Computed values

We ran transition-state theory on r2SCAN+rVV10 on the reaction N-H* + Ru(tmm)(CO)3 → N-Ru(CO)3(tmm·H)* (Ru(tmm)(CO)3 = tricarbonyl(trimethylenemethane)ruthenium) at a full inhibitor layer of butanoic acid (bound by nPrCOOH + NH2* → C4H7O2* + NH3; 4.3 per nm²) on amorphous Si3N4 with 4.3×10¹⁴ cm⁻² NH2 and 4.3×10¹⁴ cm⁻² NH (1.16 nm² slab cell, gas phase at 10 Pa) (remark: not checked against measurements; from a constrained structure, not a true saddle; its edge-sharing tetrahedra may be unusually reactive; one patch of a glass that a learned potential made; the product can fall back, so it assumes a further step that takes 1 s; the slab has a lower form; the true top may be higher; with estimated vibrations) and found that its log10 of the net rate per site in s⁻¹ at 150 °C, for this reaction in the absence of competing ones is -33.7, its log10 of the net rate per site in s⁻¹ at 250 °C, for this reaction in the absence of competing ones is -29.8 and its log10 of the net rate per site in s⁻¹ at 350 °C, for this reaction in the absence of competing ones is -27.2.

When the reaction [C8H10O2Si]H* + RuO4 → [C8H10O2Si]ORuO2(OH)* at a full inhibitor layer of trimethoxy(phenyl)silane (bound by SiPh(OMe)3 + H* → SiC8H11O2* + CH4O; 2.1 per nm²) on amorphous SiO2 with 4.1 OH/nm² (1.45 nm² slab cell, gas phase at 10 Pa) is calculated with transition-state theory on rev-vdW-DF2//r2SCAN+rVV10 (remark: not checked against measurements; one patch of a glass that a learned potential made; the slab has a lower form; with estimated vibrations), the log10 of the net rate per site in s⁻¹ at 150 °C, for this reaction in the absence of competing ones is -3.9, the log10 of the net rate per site in s⁻¹ at 250 °C, for this reaction in the absence of competing ones is -3.2 and the log10 of the net rate per site in s⁻¹ at 350 °C, for this reaction in the absence of competing ones is -3.0.